SiO₂ [P6₃22], Re at the Si position (Re_Si), dopant: Re, 25% by r²SCAN (remark: doubtful: differences from other cells or methods may come from unequal k-meshes, smearings or other settings) -> largest local spin magnetic moment μ_spin 0.495 μB